Computed values

Q: What does PBEsol give for Pb₃Mg₂Se₅ [R3̄m] (under biaxial strain of -1% in the (112̄0) plane)?
A: The strain energy per atom is 1.652 meV per atom and the mean biaxial stress (tension positive) is -1.031 GPa.

Q: What does rigid-ion Morse (force field) give for alpha-SrSiO3 [C2/c] (-0.5% biaxial strain in the (010) plane)?
A: The strain energy per atom is 0.222 meV per atom and the mean biaxial stress (tension positive) is -0.470 GPa.

Q: What does PET-OMat-S+D3(BJ) (machine-learned potential) give for PbCd₃S₄ [Pm] (under biaxial strain of +0.75% in the (001) plane)?
A: The strain energy per atom is 0.534 meV per atom and the mean biaxial stress (tension positive) is 0.431 GPa.

Q: What does MACE-MPA-0 (machine-learned potential) give for Sc₄O [Cmce] (+3.6% [001]/[010] shear strain)?
A: The strain energy per atom is 3.482 meV per atom and the shearing stress (τ) is 1.593 GPa.

Task: estimate the PBEsol result for Hg₃Zn₅S₅Se₃ [P3m1] (under biaxial strain of +0.5% in the (0001) plane).
Answer: strain energy per atom 0.289 meV per atom and mean biaxial stress (tension positive) 0.521 GPa

Task: estimate the MACE-MPA-0 (machine-learned potential) result for RhPt₂AlGa [Cmmm] (under biaxial strain of -1.2% in the (100) plane).
Answer: strain energy per atom 2.303 meV per atom and mean biaxial stress (tension positive) -1.976 GPa

Q: What does SevenNet-0+D3(BJ) (machine-learned potential) give for Rb₂SrCaAsP [Pm] (+3% [100] uniaxial strain, lateral dimensions fixed)?
A: The strain energy per atom is 2.582 meV per atom and the uniaxial normal stress (compression negative) is 0.757 GPa.

Q: What does SevenNet-0 (machine-learned potential) give for Fe₅Co₂Pd [I4̄m2] (biaxially strained by +1.5% in the (001) plane, cell otherwise fixed) (remark: doubtful: it relaxed to a cell whose proportions differ from the given one's by over 8%)?
A: The strain energy per atom is 5.752 meV per atom and the mean biaxial stress (tension positive) is 5.095 GPa.